Mg on Al's site next to a vacancy of Al in wurtzite AlN in P63mc (net spin 1 μB at charge +1 and 2 μB at charge 0, in a metastable form at charge 0) was studied in DD-r2SCAN (remark: one charge is never the lowest (negative U); the same atoms are lower as another defect; the spin is unsure; may be a broken-symmetry spin state), where its mass-weighted displacement ΔQ between the charge states (+1/0) equals 1.37 amu^½ Å and its largest displacement of an atom between the charge states (+1/0) equals 0.18 Å.
The Hf vacancy in ordered Hf0.5Zr0.5O2 in Pc, monoclinic (net spin 0 μB at charge 0 and 1 μB at charge -1) was studied in DFT-r2SCAN (remark: the same atoms are lower as another defect), where its mass-weighted displacement ΔQ between the charge states (0/-1) equals 6.14 amu^½ Å and its largest displacement of an atom between the charge states (0/-1) equals 1.04 Å.
Li on the Ga site complexed with B on the Ga site in gallium nitride (net spin 1 μB at charge +1 and 0 μB at charge 0, in a metastable form at charge 0) was studied in DFT-r2SCAN (remark: the same atoms are lower as another defect; the spin is unsure), where its mass-weighted displacement ΔQ between the charge states (+1/0) equals 3.76 amu^½ Å and its largest displacement of an atom between the charge states (+1/0) equals 0.44 Å.
Within DD-r2SCAN, Hf on Y's site in cubic Y2O3 in Ia-3 (on the Y site with 6 O neighbours at a mean 2.28 Å, net spin 0 μB at charge +1 and 1 μB at charge 0, in a metastable form at charge +1) is found to have a mass-weighted displacement ΔQ between the charge states (+1/0) of 2.85 amu^½ Å and a largest displacement of an atom between the charge states (+1/0) of 0.14 Å.
Within DFT-r2SCAN, F in an interstitial position complexed with substitutional Pt in silicon (net spin 1 μB at charge 0 and 0 μB at charge -1, in a metastable form at charge -1) (remark: one charge would lose its carrier to a band) is found to have a mass-weighted displacement ΔQ between the charge states (0/-1) of 2.00 amu^½ Å and a largest displacement of an atom between the charge states (0/-1) of 0.10 Å.
Cu on the Hf site in hafnium silicate in I41/amd, tetragonal (net spin 1 μB at charge -2 and 0 μB at charge -3) was studied in DFT-HSE06, where its mass-weighted displacement ΔQ between the charge states (-2/-3) equals 2.15 amu^½ Å and its largest displacement of an atom between the charge states (-2/-3) equals 0.12 Å.
a single arsenic vacancy near the interface of fully strained In0.5Ga0.5P on (001)-oriented GaAs (2.1 Å into the GaAs from interface 1, at a site bonded to 4 Ga) was studied in DFT-HSE06 (remark: one site in one model; the defect moves or rebonds away from this site; not converged with the cell's size; this method missed its lab check; includes rebonding), where its mass-weighted displacement ΔQ between the charge states (-1/-3) equals 21.1 amu^½ Å.
Within DD-r2SCAN, Mg on the Si site complexed with B on the C site in 4H-silicon carbide in P63mc, hexagonal (on the hexagonal site of Si and the quasi-cubic site of C, net spin 2 μB at charge +1 and 1 μB at charge 0, in a metastable form at charge +1) (remark: one charge is never the lowest (negative U)) is found to have a mass-weighted displacement ΔQ between the charge states (+1/0) of 0.77 amu^½ Å and a largest displacement of an atom between the charge states (+1/0) of 0.06 Å.
H in an interstitial position complexed with S on the O site in low quartz (silica) (net spin 0 μB at charge +1 and 1 μB at charge 0, in a metastable form at charge 0) was studied in DFT-r2SCAN (remark: one charge is never the lowest (negative U)), where its mass-weighted displacement ΔQ between the charge states (+1/0) equals 2.42 amu^½ Å and its largest displacement of an atom between the charge states (+1/0) equals 1.39 Å.
S on the O site in β-gallium oxide in C2/m, monoclinic (on the O site with 3 Ga neighbours at a mean 1.91 Å, net spin 0 μB at charge +4 and 1 μB at charge +3, in a metastable form at charge +4) was studied in DD-r2SCAN (remark: it has rearranged away from the named sites; the same atoms are lower as another defect; one charge is never the lowest (negative U)), where its mass-weighted displacement ΔQ between the charge states (+4/+3) equals 6.59 amu^½ Å and its largest displacement of an atom between the charge states (+4/+3) equals 0.64 Å.
Within HSE06+D3(BJ), an O DB with two Hf back bonds near the amorphous HfO2/monolayer WS2 interface (1.2 Å into the amorphous HfO2 from interface 1) (remark: one site in one model; this method missed its lab check) is found to have a mass-weighted displacement ΔQ between the charge states (0/-1) of 4.2 amu^½ Å.
Nb on the Hf site complexed with In on the Hf site in baddeleyite-type hafnium oxide (net spin 1 μB at charge +1 and 0 μB at charge 0) was studied in HISS, where its mass-weighted displacement ΔQ between the charge states (+1/0) equals 3.45 amu^½ Å and its largest displacement of an atom between the charge states (+1/0) equals 0.18 Å.
Within DFT-HSE06, Cu on the Ti site in tetragonal strontium titanate (net spin 0 μB at charge +1 and 1 μB at charge 0) (remark: depends on the cell's size; may include a distortion of the host itself) is found to have a mass-weighted displacement ΔQ between the charge states (+1/0) of 3.23 amu^½ Å and a largest displacement of an atom between the charge states (+1/0) of 0.16 Å.
Within DFT-HSE06, a vacant O site near the interface of the Al2O3/SiO2 stack on the (001) face of Si (2.6 Å into the amorphous SiO2 from interface 4, the lower (001) face of Si against SiO2, at a site bonded to 2 Si) (remark: one site in one model; one charge is only metastable; the defect moves or rebonds away from this site; this method missed its lab check; includes rebonding) is found to have a mass-weighted displacement ΔQ between the charge states (+1/0) of 13.9 amu^½ Å.
O_i at the SiO2/GaN interface for both polarities of GaN (0.2 Å into the GaN from interface 1, the Ga face, (0001), of GaN against SiO2, bonded to 4 Ga at charge +2, bonded to 3 Ga at charge -2) was studied in DFT-HSE06 (remark: one site in one model; not converged with the cell's size; its depth differs with its charge; this method missed its lab check; includes rebonding), where its mass-weighted displacement ΔQ between the charge states (0/-1) equals 17.9 amu^½ Å.
interstitial H near the interface of SiO2 on Si0.5Ge0.5(001) strained to Si (0.6 Å into the amorphous SiO2 from interface 1, bonded to 1 Si at charge +1, bonded to 1 Si at charge -1) was studied in DFT-HSE06 (remark: one site in one model; includes a wider rearrangement of the stack; its rebonding leaves an atom further out short of a bond; this method missed its lab check), where its mass-weighted displacement ΔQ between the charge states (0/-1) equals 7.1 amu^½ Å.
Within HSE06+D3(BJ), a near-interfacial H_i defect in the a-Al2O3/single-layer MoS2 heterostructure (6.5 Å into the amorphous Al2O3 from interface 1, bonded to 1 O at charge +1, bonded to 2 Al at charge -1) (remark: one site in one model; one charge is only metastable; its depth differs with its charge; this method missed its lab check; includes rebonding) is found to have a mass-weighted displacement ΔQ between the charge states (+1/-1) of 13.0 amu^½ Å.
Within HISS, Bi on the Zn site in zinc oxide (net spin 1 μB at charge +2 and 0 μB at charge +1) is found to have a mass-weighted displacement ΔQ between the charge states (+2/+1) of 1.63 amu^½ Å and a largest displacement of an atom between the charge states (+2/+1) of 0.15 Å.
Within DFT-r2SCAN, a vacancy of Zn in zinc-blende ZnS in F-43m (net spin 1 μB at charge -1 and 0 μB at charge -2) (remark: one charge is never the lowest (negative U); less sure for a partly filled level) is found to have a mass-weighted displacement ΔQ between the charge states (-1/-2) of 1.13 amu^½ Å and a largest displacement of an atom between the charge states (-1/-2) of 0.05 Å.
Ag in an interstitial position in corundum (alumina) (net spin 1 μB at charge +2 and 0 μB at charge +1) was studied in DFT-r2SCAN (remark: the same atoms are lower as another defect), where its mass-weighted displacement ΔQ between the charge states (+2/+1) equals 1.31 amu^½ Å and its largest displacement of an atom between the charge states (+2/+1) equals 0.10 Å.
Sn on the Ti site in anatase titanium dioxide in I41/amd, tetragonal (net spin 1 μB at charge +1 and 0 μB at charge 0) was studied in DD-r2SCAN, where its mass-weighted displacement ΔQ between the charge states (+1/0) equals 2.39 amu^½ Å and its largest displacement of an atom between the charge states (+1/0) equals 0.18 Å.
Within DFT-HSE06, In on Si's site near the interface of amorphous SiO2 on amorphous InGaZnO4 (model 2) (5.7 Å into the amorphous SiO2 from interface 1, at a site bonded to 4 O) (remark: one site in one model; involves a charge at which the stack's own anions bond to each other; this method missed its lab check; includes rebonding) is found to have a mass-weighted displacement ΔQ between the charge states (+1/0) of 20.2 amu^½ Å.
C on the N site in hexagonal boron nitride (net spin 0 μB at charge +1 and 1 μB at charge 0) was studied in HISS, where its mass-weighted displacement ΔQ between the charge states (+1/0) equals 0.65 amu^½ Å and its largest displacement of an atom between the charge states (+1/0) equals 0.05 Å.
Within DFT-HSE06, interstitial O near the interface of SiO2 on Si(111) (0.7 Å into the Si from interface 2, bonded to 2 Si at charge 0, bonded to 2 Si at charge -2) (remark: one site in one model; one charge is only metastable; its rebonding leaves an atom further out short of a bond; the defect moves or rebonds away from this site; its depth differs with its charge; this method missed its lab check; includes rebonding) is found to have a mass-weighted displacement ΔQ between the charge states (0/-2) of 18.3 amu^½ Å.